At the binary-encounter-Bethe (BEB) theory on G0W0 levels//ωB97X-D3(BJ) level, gaseous SiH3(OMe) (name: methoxysilane) (remark: not checked against measurements) shows a total electron-impact ionization cross section at 100 eV of 8.62 Å², a total electron-impact ionization cross section at 200 eV of 6.85 Å², a total electron-impact ionization cross section at 500 eV of 4.01 Å² and a total electron-impact ionization cross section at 1000 eV of 2.43 Å².